Calculated properties

Compound & Space group & Method & ΔH$_{f}$ [eV atom⁻¹] \\
\hline
K$_{2}$Pt$_{3}$Se$_{4}$ & Fmmm, No. 69 & SevenNet-l3i5 (machine-learned potential) & -0.68 \\
Cd$_{2}$Sn$_{2}$AsBiSb$_{2}$ & C2, No. 5 & r2SCAN & -0.08 \\